perovskite CaTiO$_{3}$:Zn,Ta (1 Zn_Ti + 2 Ta_Ti per 8 f.u.), lowest-energy config. found, stress = 0, SG P1, pseudocubic a ≤ b ≤ c | DFT-LDA (remark: not checked against measurements; the cell is polar, so this may be a frozen ferroelectric's response; includes local shifts around the defects) | ionic polarization from formal charges: 3.7 μC/cm²
Nd-substituted anatase TiO$_{2}$ with 2 Nd on the Ti sublattice and 1 vacancy on the O sublattice per 16 f.u., lowest-energy config. found, stress = 0, SG Pm, ideal anatase axes a ≤ b | DFT-LDA (remark: not checked against measurements; the anatase cell is partly reconstructed; an anion lies between two sites, so this means little; functionals give different space groups; the cell is polar, so this may be a frozen ferroelectric's response; includes local shifts around the defects) | ionic polarization from formal charges: 16.3 μC/cm²
BaTiO$_{3}$-based perovskite alloy with 2 La on the Ba sublattice and 2 Sc on the Ti sublattice per 8 formula units, unstressed Cm phase, single quasi-random configuration, pseudocubic frame with a ≤ b ≤ c | GGA-PBEsol (remark: not checked against measurements; the cell is polar, so this may be a frozen ferroelectric's response; includes local shifts around the defects) | ionic polarization from formal charges: 22.8 μC/cm²
anatase TiO$_{2}$ supercell of 16 formula units with 1 Dy and 1 Ta substituting for Ti, most favorable arrangement found, P1 symmetry, no external stress, a ≤ b in the ideal anatase frame | r2SCAN+rVV10 (remark: not checked against measurements; the cell is polar, so this may be a frozen ferroelectric's response; includes local shifts around the defects) | ionic polarization from formal charges: 2.3 μC/cm²
rutile cell of 16 TiO$_{2}$ formula units in which 1 La and 1 P occupy Ti sites, lowest-energy arrangement identified, zero stress, space group P1, ideal rutile cell setting with a ≤ b | GGA-PBEsol (remark: not checked against measurements; the rutile cell is partly reconstructed; the rutile cell can't hold a distortion that may lower it; the cell is polar, so this may be a frozen ferroelectric's response; undoped rutile TiO2 comes out much too soft; includes local shifts around the defects) | ionic polarization from formal charges: 36.8 μC/cm²
perovskite KTaO$_{3}$:Nb (4 Nb_Ta per 8 f.u.), stress-free SQS, single configuration, sp. gr. Cc, pseudocubic c ≥ b ≥ a | GGA-PBEsol (remark: not checked against measurements; the cell is polar, so this may be a frozen ferroelectric's response; the soft mode is very sensitive to the pseudopotentials; includes local shifts around the defects) | ionic polarization from formal charges: 15.3 μC/cm²
rutile cell of 16 TiO$_{2}$ formula units in which 2 Al and 1 Mo occupy Ti sites, lowest-energy configuration in the search, zero-stress geometry, symmetry Cm, a ≤ b along the parent rutile axes | r2SCAN+rVV10 (remark: not checked against measurements; functionals disagree on whether it's polar; the cell is polar, so this may be a frozen ferroelectric's response; undoped rutile TiO2 comes out much too soft; includes local shifts around the defects) | ionic polarization from formal charges: 6.3 μC/cm²
perovskite polymorph of KTaO$_{3}$, (111) thin film under +2% biaxial strain, SG Cm, pseudocubic a ≤ b ≤ c | r2SCAN+rVV10 (remark: not checked against measurements; functionals disagree on how polar it is; the cell is polar, so this may be a frozen ferroelectric's response; the soft mode is very sensitive to the pseudopotentials) | ionic polarization from formal charges: 10.9 μC/cm²
a (001) superlattice of anatase TiO2 and HfO2, 5 and 1 cation planes in turn, stress-free, space group C2221, the ideal anatase cell's axes a ≤ b | DFT-LDA (remark: not checked against measurements; functionals disagree on whether it's polar) | ionic polarization from formal charges: 0.0 μC/cm²
rocksalt MgO with 4 Mg replaced by Be in a supercell of 16 formula units, one quasi-random cell, (001) film clamped to the lattice of VN, space group P1, pseudocubic axes a ≤ b | r2SCAN+rVV10 (remark: not checked against measurements; the film keeps a shear from its dopants' order; includes local shifts around the defects) | ionic polarization from formal charges: 50.8 μC/cm²
RP-phase Sr$_{5}$Ti$_{4}$O$_{13}$ co-doped with 1 La and 1 Na at the Sr site per 2 f.u., lowest-energy arrangement among those sampled, no residual stress, space group P1, a ≤ b on the ideal Ruddlesden-Popper lattice | GGA-PBEsol (remark: not checked against measurements; functionals disagree on whether it's polar; the cell is polar, so this may be a frozen ferroelectric's response; its symmetry isn't settled; includes local shifts around the defects) | ionic polarization from formal charges: 6.7 μC/cm²
rutile-phase TiO$_{2}$ containing 1 La in place of Ti and 1 Cl in place of O per 16 formula units, lowest-energy arrangement identified, zero stress, space group P1, ideal rutile cell setting with a ≤ b | DFT-LDA (remark: not checked against measurements; the rutile cell can't hold a distortion that may lower it; functionals disagree on whether it's polar; the cell is polar, so this may be a frozen ferroelectric's response; undoped rutile TiO2 comes out much too soft; includes local shifts around the defects) | ionic polarization from formal charges: 24.9 μC/cm²
perovskite CaTiO3 with 2 K for Ca and 1 O vacancy in 8 formula units, lowest arrangement found, stress-free, space group Pm, pseudocubic axes a ≤ b ≤ c | DFT-LDA (remark: not checked against measurements; the perovskite cell's tilts and polarity may come from its cation order; the cell is polar, so this may be a frozen ferroelectric's response; includes local shifts around the defects) | ionic polarization from formal charges: 10.4 μC/cm²
perovskite BaTiO3 with 1 Zn for Ti and 2 Ta for Ti in 8 formula units, lowest arrangement found, stress-free, space group Cm, pseudocubic axes a ≤ b ≤ c | DFT-LDA (remark: not checked against measurements; the cell is polar, so this may be a frozen ferroelectric's response; includes local shifts around the defects) | ionic polarization from formal charges: 11.5 μC/cm²
periodic (001) heterostructure of alternating SrTiO$_{3}$ and LaScO$_{3}$ perovskite layers, 1/1 period, free-standing, monoclinic Pc, a$_{pc}$ ≤ b$_{pc}$ | DFT-LDA (remark: not checked against measurements; the cell is polar, so this may be a frozen ferroelectric's response; omits the quantum motion that keeps real SrTiO3 non-polar) | ionic polarization from formal charges: 17.6 μC/cm²